Simulation summary

| compound | symmetry | functional | enthalpy of formation [eV/atom] |
|---|---|---|---|
| Li2LaI3 | R-3m | r²SCAN | -1.3 |
| magnesium beryllium chloride (MgBeCl4) | No. 63 | r2SCAN+rVV10 | -1.9 |
| sodium mercury thallium antimonide (Na4HgTlSb) | No. 160 | r²SCAN | -0.4 |
| ordered K0.5Li0.5GaAs | No. 187 | r²SCAN | -0.5 |